[r2SCAN + Landauer transport] Al substituting for Ru at the Σ9 (221)[1-10] symmetric tilt grain boundary in CsCl-type RuAl, 3.75 solute atoms per nm² (remark: this method missed its lab check on pure metals' clean boundaries; may not be converged): ΔRA relative to the clean boundary = 1 fΩ m², resistance-area product = 1.85 fΩ m², average reflection probability R = 71.9 %, Landauer G/A = 0.3879 ×10¹⁵ S/m²
[r2SCAN+rVV10] an antiparallel bilayer of PtSe2 on HfS2 in AbC BaC stacking, sites lettered from the bottom, anions in capitals, strained to a common lattice (remark: not checked against measurements): computed band gap = 0.7 eV
[r2SCAN ΔSCF on r2SCAN+rVV10 geometries] bare Si(100), with buckled dimers (p(2×2)), Cl atom (in Cl2Zr; bonded to Zr; one of 2 alike) of reacted ZrCl4 (split into Cl2Zr (on Si) and 2 × Cl (on Si)), coverage 0.85 per nm² (remark: its lab check passed, but had no case like this; other products may be lower): Cl 2p3/2 core ionization energy (relative to the vacuum level of the surface with no adsorbate, calibrated using one experimental peak) = 203.87 eV
[ωB97M-V//PBE0-D3(BJ)] gas-phase reaction Ru(triaz)3 → Ru(triaz)2 + triaz, triaz: 1,3-diisopropyltriazenido (remark: not checked against measurements): bond dissociation enthalpy (BDE) at 298 K = 309.6 kJ mol⁻¹, ΔrG (298 K, 1 bar) = 233 kJ mol⁻¹, ΔrG (500 K, 1 bar) = 181 kJ mol⁻¹, ΔrG (700 K, 1 bar) = 129 kJ mol⁻¹